* Na2TeI6 [P-31m]: DFT-HSE06 calculated E_gap 2.2 eV
* Nb7Ge [P21/m]: DFT-r2SCAN density 8.45 g cm⁻³, energy relative to competing phases 8 meV per atom, atomisation energy per atom 6.30 eV per atom, D(E_F) 0.93 per eV per atom
* FeTa3O6F6 [P21/c]: r2SCAN+U+rVV10 calculated E_gap 2.2 eV
* YCu2 [Imma]: MS2 rigidity modulus 22 GPa, elastic modulus (E) 61 GPa